LiCo2SbSe4 (space group I-42m), -1% biaxial strain in the (001) plane by GGA-PBEsol → V/N 21.6 Å3/atom